With MS0, we obtain for HfZrN2O in I4mm (remark: doubtful) a hole mass (harmonic mean over directions) of 0.594 m_e.
With HSE06, we obtain for rhombohedral BeCd2Zn2Te5 in R3m a calculated smallest direct gap of 1.825 eV and a hole mass (harmonic mean over directions) of 0.307 m_e.